DFT results

RuC (F-43m) | r2SCAN+rVV10 | net spin moment 0.00 Bohr magnetons per atom
F4LiO2Re (P-42_1m) | r2SCAN+rVV10 | net spin moment 0.00 Bohr magnetons per atom
C8Hf12Sb9 (R-3m) | DFT-r2SCAN | net spin moment 0.00 Bohr magnetons per atom
InAl3Sb3As (Pmc21) | DFT-r2SCAN | net spin moment 0.00 Bohr magnetons per atom
Au2Ni9O13 (Cm) | DFT-r2SCAN (remark: the magnetic order is undecided) | net spin moment 0.04 Bohr magnetons per atom
Li2N4Zr3 (P-3m1) | DFT-r2SCAN | net spin moment 0.00 Bohr magnetons per atom
AlLa3O7Zn (P6_3) | DFT-r2SCAN | net spin moment 0.00 Bohr magnetons per atom
KNi4O8 (R-3m) | DFT-r2SCAN (remark: the magnetic order is undecided) | net spin moment 0.08 Bohr magnetons per atom